Computed values

We ran PBEsol on the band of the Si-O stretch of OH bonded to Si (mixed with the bend of OH bonded to Si; motion of the slab's own bonds; 5 modes per cell) at the reacting site before the step O-H* + Hf(MeCp)2Me(OMe) → O-Hf(MeCp)2(OMe)* + CH4 on hydroxylated α-cristobalite SiO₂(101) (single silanols, 4.9 OH/nm²) (1.6 nm² supercell) (remark: not checked against measurements) and found that its infrared intensity I_⊥ (per cell, field perpendicular to the surface plane) is 300 km/mol.
When the band of the twist of NH2 bonded to Hf and Si (mixed with the rock of NH2 bonded to Hf and Si; the 3rd highest in wavenumber of 3 such; one mode per cell) at the reacting site after the step N-H* + HfBr4 → N-HfBr3* + HBr on (0001) surface of β-Si₃N₄ bearing 6.0 NH₂ and 6.0 NH per square nanometer (1.5 nm² supercell) is calculated with PBEsol (remark: not checked against measurements; the product may have lower forms; less sure, as it couples to atoms that were held), the infrared intensity I_⊥ (per cell, field perpendicular to the surface plane) is 14 km/mol.